Calculated properties

r2SCAN run on La2Y2Rh3 (space group I213) finished: real dielectric function ε1(633 nm) = 7.7, imaginary part of the relative permittivity at 633 nm = 22
r2SCAN run on Ca2Mg12Al7 (space group P-3) finished: real dielectric function ε1(633 nm) = -24, imaginary part of the relative permittivity at 633 nm = 32
r2SCAN+rVV10 run on K3CeSn2Se6 (space group C2/m) finished: real dielectric function ε1(633 nm) = 8.5, imaginary part of the relative permittivity at 633 nm = 2.1
r2SCAN run on tetragonal Ta3VMo4 (space group P4/mmm, #123) finished: real dielectric function ε1(633 nm) = -1.8, imaginary part of the relative permittivity at 633 nm = 19
r2SCAN run on monoclinic AgGa5Al4 (space group C2/m, #12) finished: real dielectric function ε1(633 nm) = -31, imaginary part of the relative permittivity at 633 nm = 31
r2SCAN run on tetragonal Sr2Zn4AlSn3 (space group P-4m2, #115) finished: real dielectric function ε1(633 nm) = 11, imaginary part of the relative permittivity at 633 nm = 25
r2SCAN run on Sc6Ge2PSe3 (space group C2/m) finished: real dielectric function ε1(633 nm) = 4.5, imaginary part of the relative permittivity at 633 nm = 14
r2SCAN run on tetragonal Sr2Rh4InGe3 (space group P-4m2, #115) finished: real dielectric function ε1(633 nm) = -5.4, imaginary part of the relative permittivity at 633 nm = 15
r2SCAN run on trigonal Hf2ZrC3 (space group P-3m1, #164) finished: real dielectric function ε1(633 nm) = 3.1, imaginary part of the relative permittivity at 633 nm = 15
r2SCAN run on tetragonal Ca2PdPt4Sb3 (space group P-4m2, #115) finished: real dielectric function ε1(633 nm) = -4.6, imaginary part of the relative permittivity at 633 nm = 14
r2SCAN run on Hf2Mo3Al4 (space group Fmmm) finished: real dielectric function ε1(633 nm) = 3.5, imaginary part of the relative permittivity at 633 nm = 27
r2SCAN run on monoclinic Mg4Pt2In3 (space group C2/m, #12) finished: real dielectric function ε1(633 nm) = -12, imaginary part of the relative permittivity at 633 nm = 21
r2SCAN run on orthorhombic NiSnSb (space group Pmn21, #31) finished: real dielectric function ε1(633 nm) = -2.5, imaginary part of the relative permittivity at 633 nm = 35
r2SCAN run on monoclinic PdAg8Au3 (space group P2/m, #10) finished: real dielectric function ε1(633 nm) = -13, imaginary part of the relative permittivity at 633 nm = 6.0
r2SCAN run on Y5Rh2Pt2 (space group Cmce) finished: real dielectric function ε1(633 nm) = -2.7, imaginary part of the relative permittivity at 633 nm = 17
r2SCAN run on VCoAl5 (space group P4/mmm) finished: real dielectric function ε1(633 nm) = 1.9, imaginary part of the relative permittivity at 633 nm = 20
r2SCAN run on monoclinic Ba2Pd2Ga3 (space group C2/m, #12) finished: real dielectric function ε1(633 nm) = -0.55, imaginary part of the relative permittivity at 633 nm = 14
r2SCAN run on orthorhombic Pd2Cu5Si (space group Pbam, #55) finished: real dielectric function ε1(633 nm) = -9.8, imaginary part of the relative permittivity at 633 nm = 13
r2SCAN run on Sr6Au5Bi (space group Cmmm) finished: real dielectric function ε1(633 nm) = -5.8, imaginary part of the relative permittivity at 633 nm = 12
r2SCAN run on Sr2Au3Ga6 (space group P-62m) finished: real dielectric function ε1(633 nm) = -7.7, imaginary part of the relative permittivity at 633 nm = 18
r2SCAN run on cubic Li13In3 (space group Fd-3m, #227) finished: real dielectric function ε1(633 nm) = -13, imaginary part of the relative permittivity at 633 nm = 4.9
r2SCAN run on LaCoRuP2 (space group I-4m2) finished: real dielectric function ε1(633 nm) = 3.5, imaginary part of the relative permittivity at 633 nm = 16
r2SCAN run on tetragonal HfZrCu2Si4 (space group P4mm, #99) finished: real dielectric function ε1(633 nm) = 1.6, imaginary part of the relative permittivity at 633 nm = 23
r2SCAN run on monoclinic Ca3Au2In4 (space group C2/m, #12) finished: real dielectric function ε1(633 nm) = -7.2, imaginary part of the relative permittivity at 633 nm = 25
r2SCAN run on tetragonal Zn5Ga (space group P4/mmm, #123) finished: real dielectric function ε1(633 nm) = -34, imaginary part of the relative permittivity at 633 nm = 17
r2SCAN run on hexagonal YRh6Ge4 (space group P-6m2, #187) finished: real dielectric function ε1(633 nm) = 0.77, imaginary part of the relative permittivity at 633 nm = 21
r2SCAN run on Ti3Ni2Al3 (space group P-62m) finished: real dielectric function ε1(633 nm) = -5.8, imaginary part of the relative permittivity at 633 nm = 27
r2SCAN run on tetragonal Ca2Cu6Sb5 (space group I4/mmm, #139) finished: real dielectric function ε1(633 nm) = 8.7, imaginary part of the relative permittivity at 633 nm = 19
r2SCAN run on orthorhombic La4Co2Ag (space group Cmcm, #63) finished: real dielectric function ε1(633 nm) = -5.8, imaginary part of the relative permittivity at 633 nm = 20
r2SCAN run on orthorhombic YAuAl3 (space group Pnma, #62) finished: real dielectric function ε1(633 nm) = 3.4, imaginary part of the relative permittivity at 633 nm = 29
r2SCAN run on SrAu2In (space group R-3m) finished: real dielectric function ε1(633 nm) = -9.3, imaginary part of the relative permittivity at 633 nm = 7.0
r2SCAN run on hexagonal ZrTa4S8 (space group P63/mmc, #194) finished: real dielectric function ε1(633 nm) = 9.2, imaginary part of the relative permittivity at 633 nm = 9.9